DFT results

beta1-PdZn by r2SCAN -> energy width of the hyperbolic regime 0.00 eV, C* 8, L* 80, color coordinate a* 1, b* value 8, smallest principal plasma frequency ħω_p 6.38 eV
Sb3Te2 (R-3m, #166) by r2SCAN+rVV10 -> energy width of the hyperbolic regime 0.00 eV, C* 2, L* 88, color coordinate a* 0.00, b* value -2, smallest principal plasma frequency ħω_p 4.63 eV
BaPdGe2 (Cmcm) by r2SCAN -> energy width of the hyperbolic regime 0.00 eV, C* 7, L* 72, color coordinate a* 3, b* value 7, smallest principal plasma frequency ħω_p 2.44 eV
Ti3TeS5 (P3m1) by r2SCAN+rVV10 -> energy width of the hyperbolic regime 0.02 eV, C* 15, L* 71, color coordinate a* -7, b* value 13.5, smallest principal plasma frequency ħω_p 0.44 eV
Hf2Zr3N4 (P-3m1) by r2SCAN -> energy width of the hyperbolic regime 0.00 eV, C* 12, L* 78, color coordinate a* 2, b* value 11, smallest principal plasma frequency ħω_p 3.71 eV
Dy2Ru3Ga9 (Cmcm, #63) by r2SCAN -> energy width of the hyperbolic regime 0.00 eV, C* 2, L* 72, color coordinate a* -1, b* value -2.1, smallest principal plasma frequency ħω_p 2.08 eV
MgNi4Al3 (R-3m, #166) by r2SCAN -> energy width of the hyperbolic regime 0.00 eV, C* 11, L* 69, color coordinate a* 7, b* value -9, smallest principal plasma frequency ħω_p 6.14 eV
ScZrNi2Sn2 (R3m, #160) by r2SCAN -> energy width of the hyperbolic regime 0.00 eV, C* 7, L* 71, color coordinate a* 4, b* value -5, smallest principal plasma frequency ħω_p 2.19 eV
Nb2Co3Si Laves phase by r2SCAN -> energy width of the hyperbolic regime 0.00 eV, C* 2, L* 80.5, color coordinate a* -1, b* value -2, smallest principal plasma frequency ħω_p 2.91 eV
La3Pd4Zn7 (Immm, #71) by r2SCAN -> energy width of the hyperbolic regime 0.00 eV, C* 5, L* 80.7, color coordinate a* 3, b* value 4, smallest principal plasma frequency ħω_p 2.73 eV
Sc3SbTe2 (Immm, #71) by r2SCAN+rVV10 -> energy width of the hyperbolic regime 0.00 eV, C* 5, L* 61, color coordinate a* 1, b* value -5, smallest principal plasma frequency ħω_p 3.78 eV
LaCr2Si2C (P4/mmm, #123) by r2SCAN -> energy width of the hyperbolic regime 0.00 eV, C* 2, L* 74.6, color coordinate a* 0.00, b* value 1, smallest principal plasma frequency ħω_p 2.09 eV
Ta2S (C2/m) by r2SCAN -> energy width of the hyperbolic regime 0.00 eV, C* 3, L* 77.2, color coordinate a* 1, b* value 3, smallest principal plasma frequency ħω_p 2.39 eV
Ti3Nb2B6 (Cmmm, #65) by r2SCAN -> energy width of the hyperbolic regime 0.00 eV, C* 1, L* 74.9, color coordinate a* -1, b* value 1, smallest principal plasma frequency ħω_p 3.07 eV
DyCuSn (P6_3mc, #186) by r2SCAN -> energy width of the hyperbolic regime 0.08 eV, C* 8, L* 80, color coordinate a* -1, b* value 8, smallest principal plasma frequency ħω_p 1.34 eV
Sc2Au2Sn (P4/mbm) by r2SCAN -> energy width of the hyperbolic regime 0.07 eV, C* 0.9, L* 81, color coordinate a* 0.00, b* value 1, smallest principal plasma frequency ħω_p 2.73 eV
Ir5Ge7 (I4mm) by r2SCAN -> energy width of the hyperbolic regime 0.00 eV, C* 4, L* 74.4, color coordinate a* -3, b* value 3, smallest principal plasma frequency ħω_p 2.34 eV
Nb7Mo5 (Cmmm, #65) by r2SCAN -> energy width of the hyperbolic regime 0.00 eV, C* 0.0, L* 82, color coordinate a* 0.00, b* value 0.0, smallest principal plasma frequency ħω_p 6.59 eV
ZrNb2C3 (Immm, #71) by r2SCAN -> energy width of the hyperbolic regime 0.00 eV, C* 7, L* 63, color coordinate a* 7, b* value -1, smallest principal plasma frequency ħω_p 5.52 eV
Ti4SiC2 (Cmcm, #63) by r2SCAN -> energy width of the hyperbolic regime 0.00 eV, C* 2, L* 74, color coordinate a* -1, b* value -2, smallest principal plasma frequency ħω_p 2.62 eV
Co3Ni13 (Amm2, #38) by r2SCAN+rVV10 -> energy width of the hyperbolic regime 0.00 eV, C* 2, L* 87, color coordinate a* -1, b* value 2, smallest principal plasma frequency ħω_p 6.01 eV
CaAgAs (P-62m, #189) by r2SCAN -> energy width of the hyperbolic regime 0.00 eV, C* 8, L* 69, color coordinate a* -1, b* value -8, solar absorptance αs (flat surface) 61 %
Y4Ni3Al16 (P4/mmm) by r2SCAN -> energy width of the hyperbolic regime 0.00 eV, C* 2, L* 80, color coordinate a* -1, b* value -1, smallest principal plasma frequency ħω_p 2.06 eV
La4ON2 (R-3m, #166) by r2SCAN -> energy width of the hyperbolic regime 0.00 eV, C* 38, L* 63, color coordinate a* 18, b* value 34, smallest principal plasma frequency ħω_p 2.74 eV